compound	space group	case	theory	near-Fermi-level density of states (DOS, window half-width ≈ 0.4 eV) [states/eV per atom]
Au5AgSi	#123	neutral Si vacancy, supercell of 28 atoms	DFT (PBEsol)	0.293
Rh7Pt	#225	-	r2SCAN meta-GGA	1.362